Calculated properties

Task: estimate the DFT (PBEsol) result for InCaCsBr6 in #149.
Answer: CBM effective mass 0.68 m_0

Task: estimate the DFT (PBEsol) result for Co4Mn(110) in #87 (thickness t = 3.9 Å).
Answer: magnetic moment per atom 1.97 μB/atom

Q: What does HSE06 hybrid DFT give for WMoSi2Ge2 in #65?
A: The density of electronic states g(E) within roughly 0.4 eV on either side of the Fermi level is 0.083 states/eV per atom.

Task: estimate the MS2 result for Sn2Sc3Si3 in #189 (remark: doubtful: it includes the strain energy of another functional's geometry).
Answer: formation energy per atom -0.39 eV per atom